gaseous Yb(C11H24N3)(C5H5)2 (C11H24N3 has SMILES CC(C)[N-]C(=NC(C)(C)C)NC(C)C), from the crystal with space group Pbca, 8 formula units per primitive cell by rev-vdW-DF2 → μ 4.11 D, average length of the Yb–N bonds 2.267 Å, average length of the Yb–C bonds 2.616 Å